DFT results

When Pd2AuSn (P4/mmm) is calculated with hybrid DFT (HSE06) (remark: doubtful: it relaxed to a cell whose proportions differ from the given one's by over 8%; without LO-TO splitting), the highest-frequency Γ mode without LO–TO splitting is 171 1/cm.